r2SCAN+rVV10 run on Al2SbAs (P-4m2), Sn on As's site, an ordered alloy finished: tin Bader net charge at a total defect charge of 0 = -1.67 e, tin Bader net charge at a total defect charge of -1 = -1.99 e
r2SCAN run on Ga₃AlP₄ (P4̄3m, cubic), Sn dopant on an Al site (Sn_Al), ordered alloy finished: tin Bader net charge at a total defect charge of +1 = 1.07 e
r2SCAN+rVV10 run on fluorinated rutile SnO2(110), with 9.3 F per nm², top Sn atom (originally bonded to 5 O and 1 F) carrying 1 NH2 (the surface has 1 F fewer), 1.29 nm² cell (remark: a state may be metastable; sensitive to the slab's thickness) finished: Sn Bader charge = 2.49 e, total Bader charge on the ligands = -0.40 e, displacement of the Sn atom toward the vacuum = 0.08 Å, shortest tin–surface bond length = 2.11 Å, residual coordination number of the Sn atom to the surface = 5